Calculated properties

[r²SCAN+rVV10] pristine copper (111) substrate, surface Cu atom (bonded to 9 Cu, and to N of the adsorbate; 0.3 Å above the adsorbate-free surface's top heavy atom; one of 2 alike) beside intact adsorbed Hf(NEtMe)4, at a coverage of 0.67/nm²: shortest Cu-Cu bond distance = 2.55 Å, longest Cu–Cu bond length = 2.69 Å, bond length between surface Cu and adsorbate N = 2.26 Å